Simulation summary

Within rSCAN, a free-standing 2D crystal of ordered Hf$_{0.5}$Zr$_{0.5}$Se$_2$ (both in-plane lattice constants changed by +2%) is found to have a theoretical direct band gap of 0.965 eV.

the sodium cobalt gallium oxide Na$_2$CoGaO$_4$ (#164) was studied in GW (G0W0@PBE), where its theoretical direct band gap equals 1.986 eV.